## tetragonal intermetallic HfPd5Cu2 (I4/mmm)
PBEsol results
remark: without LO-TO splitting
highest zone-center phonon frequency: 227 cm-1